formula  space group  system  functional  result
ZrTaC₂  R3̄m  neutral boron in an interstitial position (Bᵢ), supercell size: 32 atoms  DFT-HSE06  density of states within about 0.4 eV of the Fermi level 0.224 states/eV per atom
Ta₃NbV₂C₆  P4mm  neutral vanadium vacancy defect (Va_V) (site 2 of 2), supercell size: 48 atoms  DFT-PBEsol  density of states within about 0.4 eV of the Fermi level 0.375 states/eV per atom
Ge₆Si₅C  Pm  -  DFT (LDA)  density of states within about 0.4 eV of the Fermi level 0.072 states/eV per atom
NaCdPS4  I-4  (100) surface, 9.6 Å film  DFT-HSE06  calculated band gap 3.67 eV
Pt2Ni3Cu  P4/mmm  -  DFT-HSE06  net magnetic moment 0.66 μB per atom
C15 NbCr₂  -  platinum on the niobium site (Pt_Nb), 1/8 substitution  rev-vdW-DF2  density of states within about 0.4 eV of the Fermi level 1.108 states/eV per atom
Zn₃SSe₂  I4̄m2  (100) surface plane, 7.8 Å thick layer  DFT-r2SCAN  surface energy 0.44 J/m²
Hf₂FeCu  Fm3̄m  neutral copper-on-hafnium antisite (Cu_Hf), supercell size: 32 atoms  DFT-PBEsol  density of states within about 0.4 eV of the Fermi level 0.723 states/eV per atom; spin polarisation near the Fermi level 4.10 %; net spin moment of the cell 1.137 μB; largest spin moment on one atom 0.339 μB